First-principles data

monoclinic HfO2 (P2_1/c), Hf-site C (C_Hf), defect charge -4, off-center C resembling an interstitial next to a vacancy, scattering by free carriers excluded, 1e20 defects per cm³, mean over crystal directions by PBEsol (partly with r²SCAN force constants) + T-matrix and Boltzmann transport (remark: the same calculation in r2SCAN missed its lab check on dopants that give free carriers; the defect's scattering is probably a little low; the host's anharmonic force constants fit less well than usual) => lattice thermal conductivity at 300 K (free paths limited by boundaries to 20 nm) 3.94 W/(m K), lattice thermal conductivity at 300 K (free paths limited by boundaries to 100 nm) 5.45 W/(m K), lattice thermal conductivity at 300 K (free paths limited by boundaries to 1000 nm) 7.30 W/(m K)
wurtzite-type AlN with lanthanum on 25% of the cation sites, segregated to every second (0001) plane, σ = 0, Al36La12N48 supercell, monodomain by r²SCAN (remark: not checked against measurements) => elastic constant C11 233 GPa, elastic constant C12 109 GPa, elastic constant C13 93 GPa, elastic constant C33 271 GPa, elastic constant C44 31 GPa
the reaction AlH(N(CH3)2)* → Al(N(CH3)2)* + H* on Al/Ni-terminated NiAl(110) by rev-vdW-DF2 (remark: this method puts whole depositions too far uphill) => reaction energy (each species adsorbed separately) 0.09 eV
InGaZnO4 (P2/m), Zn on the Ga site (Zn_Ga), cation-ordered phase, lowest-total-energy configuration at each defect charge by HSEsol (remark: the supercell may bias an open shell's anisotropy; not checked against measurements) => lowest principal value of the elastic dipole (positive if it expands the crystal) (charge 0) 1.7 eV, middle principal value of the elastic dipole (positive if it expands the crystal) (charge 0) 3.7 eV, highest principal value of the elastic dipole (positive if it expands the crystal) (charge 0) 5.0 eV
lone Cu adatom on a double pseudomorphic Zn layer supported on Cu(111) by r²SCAN+rVV10 (remark: the adatom is metastable, as it's lower once it enters or rearranges the surface; the added element's arrangement is assumed) => distance to the nearest Zn atom (at its lowest site) 2.32 Å, height above the clean surface's outermost atom (at its lowest site) 1.56 Å, Bader charge (at its lowest site) -0.02 e, magnitude of its Hirshfeld spin moment (at its lowest site) 0.00 μB
Ru (0001), bare, trichloro(cyclopentadienyl)hafnium adsorbed on a full inhibitor layer of butanethiol (bound by BuSH → C4H9S* + ½ H2; 5.7 per nm²), slab cell with a surface area of 1.57 nm² by optB88-vdW//r²SCAN+rVV10 (remark: not checked against measurements) => molecular adsorption energy (negative if bound) -0.64 eV
loss of N2 from Fe(CO)3(N2) to give Fe(CO)3 in the gas phase by PBE0-D3(BJ)//ωB97X-D3(BJ) (remark: not checked against measurements) => bond dissociation energy at 0 K 0.67 eV
MgO (Fm-3m), interstitial Pt by DD-RSH-CAM (remark: a lower state may be missing; the guest may have taken a host atom's site; a further charge may be stable; this method missed its lab check) => highest stable charge 4 e
adlayer of Me-amd on Si-terminated NiSi2(111), 1.54 nm² cell, Me-amd: N,N'-dimethylacetamidinate by optB88-vdW//rev-vdW-DF2 (remark: not checked against measurements; at best metastable in rev-vdW-DF2; a forced packing, past saturation) => mean formation energy per adsorbate (4.6 per nm², against CH4(g), NH3(g) and H2(g)) 4.03 eV
an isolated pair of neutral He and Si atoms, lowest electronic state found, relative to the separate atoms by scalar-relativistic Hartree-Fock (remark: not checked against measurements) => interaction energy (0.25 Å apart) 467.0 eV, interaction energy (0.3 Å apart) 332.3 eV, interaction energy (0.35 Å apart) 248.9 eV, interaction energy (0.4 Å apart) 191.0 eV, interaction energy (0.45 Å apart) 147.4 eV, interaction energy (0.5 Å apart) 113.5 eV
polar orthorhombic (Pca21) Hf0.5Zr0.5O2 with C on 3.12% of the cation sites, stress-free, one quasi-random Zr16Hf15CO64 cell, uniform polarization reversal through the tetragonal structure by HSE06 on r²SCAN+rVV10 geometries (remark: the tetragonal structure is distorted) => calculated band gap (at the transition state) 5.81 eV
amorphous In2O3, O atom (neighbours In at 2.05 Å (which has 5 O), In at 2.09 Å (5 O), In at 2.17 Å (5 O); 2.78 Å from the defect) at an O vacancy (charge +2; the missing O was bonded to 4 In; nearest metals In at 2.1 Å, In at 2.2 Å, In at 2.9 Å, In at 3.0 Å and In at 3.9 Å) by r²SCAN (remark: not checked against measurements; a learned potential made the glass; without the cell's charged background, about 0.2 eV higher per unit of positive charge; with the core hole its sign may differ) => initial-state O 1s binding-energy shift (relative to its element's mean in the defect-free film) 0.62 eV, initial-state O 1s binding-energy shift (relative to the same atom without the defect) 0.54 eV